First-principles data

HSE06 gives an As atom (bonded to 1 As at 2.52 Å and 2 Ga at 2.52 to 2.55 Å; 1.5 Å from the defect's centre; 0.8 Å into the GaAs from the interface) at an As dangling bond (backed by two Ga) with added Cl (charge 0; 0.5 Å into the GaAs from the interface) in a stack of Al$_{2}$O$_{3}$ on the As-terminated GaAs(001) surface (remark: one small model of the interface; the passivant doesn't stay bonded at the defect; the defect has rebonded away from its first site) an IAO atomic charge of arsenic in the electronic ground state of -0.08 e.